Heusler MnRh₂Al, (110) facet, film 8.4 angstroms in thickness; r²SCAN+rVV10; DOS within ~0.2 eV of EF: 0.591 states/eV per atom; spin polarization near the Fermi level: 27.61 %; highest spin moment of any atom: 4.196 μ_B
HfTi₂Al₂ in P4/mbm, no. 127, (100) facet, film 11.1 angstroms in thickness; optB88-vdW; DOS within ~0.2 eV of EF: 1.186 states/eV per atom
Sc₂InS in R-3m, no. 166, (11-20) facet, film 5.3 angstroms in thickness; LDA; DOS within ~0.2 eV of EF: 0.892 states/eV per atom
Pt₂Ni₃ in I4/mmm, no. 139, (101) facet, film 10.6 angstroms in thickness; HSE06; DOS within ~0.2 eV of EF: 0.323 states/eV per atom; spin polarization near the Fermi level: -7.77 %; highest spin moment of any atom: 1.259 μ_B
Mg₈Ag₂In in Imm2, no. 44, (010) facet, film 14.2 angstroms in thickness; v2-sregTM (remark: doubtful); DOS within ~0.2 eV of EF: 0.452 states/eV per atom
YZn₂Ga, (10-10) film, ~7 Å thick, indexed on the ordered crystal's axes, outermost Y replaced by Gd; PBEsol+U+SOC; DOS within ~0.2 eV of EF: 0.509 states/eV per atom; highest spin moment of any atom: 6.968 μ_B; largest single-atom μ_orb (magnitude): 0.006 μ_B
RhPd₈ in I4/mmm, no. 139, (110) facet, film 5.8 angstroms in thickness; HSE06 (remark: doubtful); DOS within ~0.2 eV of EF: 0.805 states/eV per atom
In₃Se₂ in Fdd2, no. 43, (100) facet, film 6.1 angstroms in thickness; PBEsol; DOS within ~0.2 eV of EF: 0.421 states/eV per atom
Hf₃ZrIn₃ in P6₃/m, no. 176, (0001) facet, film 5.0 angstroms in thickness; HSE06; DOS within ~0.2 eV of EF: 0.766 states/eV per atom
Mg₂RhSi in P6₃/mmc, no. 194, (10-10) facet, film 10.8 angstroms in thickness; HSE03 (remark: doubtful); DOS within ~0.2 eV of EF: 0.340 states/eV per atom
Ti2CO in I41/amd, (110) surface, 9.0 Å film; r²SCAN; DOS within ~0.2 eV of EF: 0.367 states/eV per atom
TaRu3Ge2, (101) film, about 11 Å thick (on the ordered crystal's own axes), with Pd for the outermost Ru; optB88-vdW; DOS within ~0.2 eV of EF: 0.563 states/eV per atom